Computed values

Compound & Space group & System & Theory & QTAIM atomic charge of Ge in the ground state [e] & Change in Ge Bader charge relative to the perfect crystal [e] \\
\hline
diamond-cubic Ge & Fd-3m & As on Ge's site next to C on Ge's site, at the measured lattice, charge -1, atom: Ge with 1 C at 1.95 Å and 3 Ge at 2.44 to 2.51 Å, 1.9 Å from the defect & DFT (r2SCAN) & 0.45 & 0.45 \\